Within r²SCAN+rVV10, the etch step (*Ge)(*GeH)2GeH + HF(g) + HF(g) → (*Ge)(*GeH)2GeF + HF(g) + H2(g) (HF replacing H, with a second HF as the proton's relay) on Ge(110):H (1 H per top Ge) (1.36 nm² supercell) is found to have a barrier ZPE correction (referenced to the adsorbed initial state) of -0.11 eV, a zero-point vibrational energy (ZPVE) contribution to the transition state energy relative to isolated reactants of 0.01 eV, a zero-point contribution to the pre-reaction co-adsorption energy of the two molecules of 0.12 eV and a ZPVE term in ΔEr (sep. reactants → sep. products) of -0.12 eV.

The reaction N-H* + AlMe2(OiPr) → N-AlMe(OiPr)* + CH4 (first ligand exchange) on Si(100)-2×1 slab with one NH2 on every dimer atom on one side of the row and one H on every dimer atom on the other (1.18 nm² surface cell) was studied in r²SCAN+rVV10, where its ZPVE correction to ΔE‡ referenced to the adsorbed reactants equals -0.13 eV, its ZPE contribution to the barrier height measured from the separated reactants equals -0.06 eV, its ZPE correction to E_ads (before reaction) equals 0.07 eV and its reaction zero-point energy change ΔZPE (infinitely separated reactants to infinitely separated products) equals 0.00 eV.

Within r²SCAN+rVV10, the etch step (*O)2Si(OH)2 + FNO(g) → (*O)2SiF(OH) + OH(NO)(g) (FNO replacing OH) on OH-terminated α-quartz SiO2(0001) (9.7 geminal silanols/nm²) (surface unit cell of 1.44 nm²) is found to have a ZPE correction to Ea (from the adsorbed state) of 0.04 eV, a ZPE correction to ETS (referenced to separated reactants) of 0.06 eV, a zero-point energy correction to the pre-reaction adsorption energy of 0.02 eV and a zero-point correction to ΔEr, non-interacting reactants to non-interacting products of 0.02 eV.

The reaction SiH4(g) → SiH3* + H* (dissociative adsorption; SiH3 goes to the Ge atom and H to the Si atom) at neighbouring atoms of two dimers in one row (bare Si and bare Ge) on adsorbate-free Si(001)-(2×1) (surface cell area 2.36 nm²) was studied in r²SCAN+rVV10, where its zero-point vibrational contribution to the activation energy out of the adsorbed precursor state equals -0.05 eV, its zero-point vibrational energy (ZPVE) correction to the TS energy, relative to the separated reactants equals -0.01 eV and its ΔZPE_ads before reaction equals 0.04 eV.

Within r²SCAN+rVV10, the etch step (*NH)2(*O)SiF + HF(g) + H2O(g) → (*NH)2SiF2 + *OH + H2O(g) (HF breaking the Si-O back bond, with H2O as the proton's relay) on amorphous Si2N2O with 1.7 NH2, 3.4 OH and 3.4 NH per nm² (at the Si that starts bonded to F at 1.59, O at 1.64, N at 1.69 and N at 1.71 Å, whose 1.64 Å bond breaks, 1.18 nm² cell) (remark: one patch of a glass that a learned potential made; one site of one small amorphous model; the surface is metastable, as it has a lower form) is found to have a barrier ZPE correction (referenced to the adsorbed initial state) of -0.01 eV, a zero-point vibrational energy (ZPVE) contribution to the transition state energy relative to isolated reactants of 0.18 eV and a zero-point contribution to the pre-reaction co-adsorption energy of the two molecules of 0.19 eV.

The reaction Mo(CO)6 → Mo(CO)5* + CO* (dissociative adsorption) on bare W(110) (1.13 nm² cell) was studied in r²SCAN+rVV10, where its zero-point vibrational contribution to the activation energy out of the adsorbed precursor state equals -0.02 eV, its zero-point vibrational energy (ZPVE) correction to the TS energy, relative to the separated reactants equals -0.12 eV, its ΔZPE_ads before reaction equals -0.10 eV and its zero-point correction to ΔE_rxn, from the separated reactants to the product equals -0.09 eV.

Within r²SCAN+rVV10, the reaction O-H* + O-SiCl3* → (O)2SiCl2* + HCl (later ligand exchange; following O-H* + SiCl4 → O-SiCl3* + HCl; the grafted Si is bonded to one O of the surface) on hydroxylated α-Al2O3 substrate, (0001) face, bridging OH site density 15.3 nm⁻² (surface cell area 1.37 nm²) is found to have a zero-point energy correction to the activation energy of -0.12 eV and a ΔZPE of reaction (to separated products) of -0.14 eV.

The etch step *AlF + HCl(g) → *AlF-Cl + H (on 1 N) (HCl splitting its H-Cl bond) on AlN(10-10) surface passivated with one fluorine atom on every top-layer aluminum and one hydrogen atom on every top-layer nitrogen (0.93 nm² supercell) was studied in r²SCAN+rVV10, where its barrier ZPE correction (referenced to the adsorbed initial state) equals -0.05 eV, its zero-point vibrational energy (ZPVE) contribution to the transition state energy relative to isolated reactants equals -0.01 eV, its ZPE correction to E_ads (before reaction) equals 0.04 eV and its zero-point vibrational energy (ZPVE) contribution to the reaction energy from isolated reactants to product equals 0.14 eV.

The reaction N-SiCl3* + N2H4 → N-SiCl2(NHNH2)* + HCl (co-reactant's ligand exchange; following N-H* + SiCl4 → N-SiCl3* + HCl; the grafted Si is bonded to one NH of the surface) on β-Si3N4(0001) bearing 6.0 NH2 groups and 6.0 NH groups per nm² (surface cell area 1.50 nm²) was studied in r²SCAN+rVV10, where its zero-point vibrational contribution to the activation energy out of the adsorbed precursor state equals -0.06 eV, its zero-point vibrational energy (ZPVE) correction to the TS energy, relative to the separated reactants equals 0.08 eV and its ΔZPE_ads before reaction equals 0.14 eV.

Within r²SCAN+rVV10, the reaction H(g) + CH3* → CH4(g) (abstraction by a radical) at a surface Si atom on otherwise H-covered 4H-SiC(0001) (a neighbouring Si bears H, 0.98 nm² cell) is found to have a zero-point vibrational contribution to the activation energy out of the adsorbed precursor state of 0.06 eV, a zero-point vibrational energy (ZPVE) correction to the TS energy, relative to the separated reactants of 0.06 eV, a ΔZPE_ads before reaction of 0.01 eV and a change in the reaction energy on including ZPE, for separated reactants going to separated products of 0.20 eV.